Computed values

MeOH adsorbed on bare anatase TiO2(001) (coverage 0.78 per nm², reacted: split into CH3O (on Ti) and H (on O), 1 O-H bond opened) was studied in r2SCAN+rVV10 (remark: the real surface's reconstruction is left out; the surface is metastable, as it has a lower form; other products may be lower), where its reactive adsorption energy from the gas (negative if exothermic) equals -2.34 eV. Within HSE06-D3//r2SCAN+rVV10, WF6 adsorbed on bare C(100)-(2×1), symmetric-dimer reconstruction (coverage 0.99 per nm², reacted: split into WF4 (on C) and 2 × F (on C), 2 W-F bonds opened) (remark: the same calculation in r2SCAN+rVV10 missed its lab check; other products may be lower) is found to have a reactive adsorption energy from the gas (negative if exothermic) of -2.48 eV.